Calculated properties

[a mean-field microkinetic model on optB88-vdW//rev-vdW-DF2 (worse than guessing on published processes)] Ir(CH2CHCH2)(CO)3/(CH3)2NNH2 thermal ALD process for Ir on Ir(111), doses: 10 Pa for 2 s then 100 Pa for 10 s, with 5 s purges (remark: this model missed its lab check; the model has no sink for the precursor's carbon, so any that stays limits growth; no growth of Ir, with solid C favoured; that may be false, as this functional puts deposition too far uphill): net areal density of Ir atoms added per cycle at 100 °C = 0.00 atoms/nm², net areal density of Ir atoms added per cycle at 200 °C = 0.15 atoms/nm²